First-principles data

With HSE, we obtain for Rh2Pt (P-3m1) a density of states within about 0.2 eV of the Fermi energy of 1.065 states/eV per atom and an average band velocity magnitude at E_F of 5.373 10⁵ m/s.
With AM05, we obtain for a hexagonal SnAuSc(10-10) slab (#186) (7.8-Å-thick slab) a density of states within about 0.2 eV of the Fermi energy of 0.572 states/eV per atom.
Calculations on ZrNbAlC (P-3m1) with HSE yield a density of states within about 0.2 eV of the Fermi energy of 0.263 states/eV per atom.
Calculations on a monoclinic Al8W3(100) slab (#12) (4.5-Å-thick slab) with EV93 yield a density of states within about 0.2 eV of the Fermi energy of 0.576 states/eV per atom.
With SCAN+rVV10, we obtain for tetragonal TiMg (#129) a density of states within about 0.2 eV of the Fermi energy of 0.564 states/eV per atom and an average band velocity magnitude at E_F of 2.939 10⁵ m/s.
With r²SCAN, we obtain for tetragonal NbTa4C4 (#87) a density of states within about 0.2 eV of the Fermi energy of 0.323 states/eV per atom.
With r²SCAN, we obtain for an orthorhombic Al3CuPt4(100) slab (#69) (7.9-Å-thick slab) a density of states within about 0.2 eV of the Fermi energy of 0.307 states/eV per atom.
With r²SCAN, we obtain for orthorhombic iron dinitride (#58) a density of states within about 0.2 eV of the Fermi energy of 0.538 states/eV per atom.
Calculations on a trigonal SnPd6La2(10-11) slab (#164) (15.4-Å-thick slab) with r2SCAN+D3(BJ)-ATM yield a density of states within about 0.2 eV of the Fermi energy of 0.540 states/eV per atom.
With MS-PBEl, we obtain for an orthorhombic molybdenum diphosphide(100) slab (#36) (6.2-Å-thick slab) a density of states within about 0.2 eV of the Fermi energy of 0.735 states/eV per atom.
With HSE, we obtain for the (110) surface of Nb4RhPt3 (P4/mmm) (5.9 Å film) a density of states within about 0.2 eV of the Fermi energy of 0.607 states/eV per atom.
Calculations on an orthorhombic Rh2Si(100) slab (#62) (10.7-Å-thick slab) with HSE yield a density of states within about 0.2 eV of the Fermi energy of 0.508 states/eV per atom.
With r2SCAN+rVV10, we obtain for the (010) surface of NaNiO2 (Pmmn) (11.3 Å film) (remark: doubtful: a missing or small moment may come from starting with too little spin, or none) a density of states within about 0.2 eV of the Fermi energy of 0.245 states/eV per atom.
Calculations on a tetragonal Zn2IrMg(100) slab (#139) (7.6-Å-thick slab) with r2SCAN+SOC (remark: doubtful) yield a density of states within about 0.2 eV of the Fermi energy of 0.514 states/eV per atom.
Calculations on a tetragonal RhNb2(100) slab (#140) (6.2-Å-thick slab) with HSE yield a density of states within about 0.2 eV of the Fermi energy of 0.875 states/eV per atom.
With r2SCAN+SOC, we obtain for Pd4Au (Immm) a density of states within about 0.2 eV of the Fermi energy of 1.664 states/eV per atom.
With HISS, we obtain for the (10-10) surface of AuBi2Sb (R-3m) (3.7 Å film) (remark: doubtful) a density of states within about 0.2 eV of the Fermi energy of 0.359 states/eV per atom.
With GGA-PBEsol, we obtain for an orthorhombic Pt3RhNb(001) slab (#63) (5.8-Å-thick slab) a density of states within about 0.2 eV of the Fermi energy of 0.908 states/eV per atom.
With rMS-RPBEl, we obtain for a slab cut parallel to the (100) plane of NiPd2Pt2Fe4 (about 11 Å thick, orientation given in the ordered crystal's axes, with silver in place of the outermost palladium) (remark: doubtful) a density of states within about 0.2 eV of the Fermi energy of 0.690 states/eV per atom and a spin polarisation in the vicinity of the Fermi level of -47.10 %.
With optB86b-vdW, we obtain for a monoclinic Al3Nb2(001) slab (#12) (14.3-Å-thick slab) a density of states within about 0.2 eV of the Fermi energy of 0.776 states/eV per atom.
Calculations on a monoclinic MoTa3(010) slab (#11) (9.2-Å-thick slab) with BEEF-vdW yield a density of states within about 0.2 eV of the Fermi energy of 0.942 states/eV per atom.
Calculations on tetragonal Pt4W (#87) with GGA-PBEsol yield a density of states within about 0.2 eV of the Fermi energy of 0.854 states/eV per atom, an arithmetic mean of the Voigt and Reuss shear moduli of 125.9 GPa, a polycrystalline Young's modulus (Hill) of 332.4 GPa, a c11 of 451.6 GPa, a c12 of 221.7 GPa and a c13 of 246.7 GPa.
Calculations on tetragonal Ag3Hf (#129) with GGA-PBEsol yield a density of states within about 0.2 eV of the Fermi energy of 0.358 states/eV per atom, an arithmetic mean of the Voigt and Reuss shear moduli of 34.68 GPa, a polycrystalline Young's modulus (Hill) of 94.89 GPa, a c11 of 147.6 GPa, a c12 of 99.57 GPa and a c13 of 114.6 GPa.
Calculations on BaLa2Se3 (P-3m1) with HSE yield a density of states within about 0.2 eV of the Fermi energy of 0.346 states/eV per atom.
Calculations on a 2D slab of rhombohedral InSb2Se (#160) (2-layer) with rVV10 yield a density of states within about 0.2 eV of the Fermi energy of 0.399 states/eV per atom.
Calculations on an orthorhombic SnRuLi2O6(100) slab (#34) (9.8-Å-thick slab) with optPBE-vdW yield a density of states within about 0.2 eV of the Fermi energy of 0.404 states/eV per atom, a spin polarisation in the vicinity of the Fermi level of 31.85 % and a maximum local spin moment of 1.759 Bohr magnetons.
With GGA-PBEsol, we obtain for a tetragonal Hf5C4N(001) slab (#87) (4.6-Å-thick slab) a density of states within about 0.2 eV of the Fermi energy of 0.296 states/eV per atom.
Calculations on a tetragonal Nb2TaC3(100) slab (#129) (4.7-Å-thick slab) with GGA-PBEsol yield a density of states within about 0.2 eV of the Fermi energy of 0.637 states/eV per atom.
With r²SCAN, we obtain for a slab cut parallel to the (110) plane of Al2MnV (thickness ~12 Å, In replacing the outermost Al atoms) (remark: doubtful) a density of states within about 0.2 eV of the Fermi energy of 0.381 states/eV per atom, a spin polarisation in the vicinity of the Fermi level of -19.75 % and a maximum local spin moment of 3.394 Bohr magnetons.
Calculations on a tetragonal Zn5Au2Ir(100) slab (#139) (4.0-Å-thick slab) with GGA-PBEsol yield a density of states within about 0.2 eV of the Fermi energy of 0.348 states/eV per atom.
Calculations on an orthorhombic AgMo3(010) slab (#65) (6.5-Å-thick slab) with GGA-PBEsol yield a density of states within about 0.2 eV of the Fermi energy of 0.920 states/eV per atom.
Calculations on an orthorhombic gallium(010) slab (#63) (12.0-Å-thick slab) with WC yield a density of states within about 0.2 eV of the Fermi energy of 0.432 states/eV per atom.